{"compound": "AlMo4Nb2Ti", "space_group": "R-3m, rhombohedral", "method": "r2SCAN meta-GGA", "lattice parameter along the a axis [Å]": 4.505, "c [Å]": 21.96, "ρ [g/cm³]": 8.321, "mean NN distance [Å]": 2.715, "minimum nearest-neighbour distance [Å]": 2.680}
{"compound": "Au2CuIn", "space_group": "I4/mmm", "system": "(100) surface, 4.2 Å film", "method": "PET-OMAD-S (machine-learned potential)", "γ_surf [J/m²]": 0.94}
{"compound": "Ir4Ni5", "space_group": "I4/mmm, tetragonal", "method": "PET-OMat-S (machine-learned potential)", "Hill shear modulus [GPa]": 112.6, "VRH Young's modulus [GPa]": 294.4, "elastic constant C11 [GPa]": 431.8, "elastic constant C12 [GPa]": 147.4, "elastic constant C13 [GPa]": 200.2, "elastic constant C33 [GPa]": 336.8}
{"compound": "GeS", "system": "neutral Ge vacancy (V_Ge) in a sheet, calculated in a cell of 32 atoms", "method": "HSE06 hybrid DFT", "remark": "doubtful", "E_vac − E_CBM [eV]": 6.15}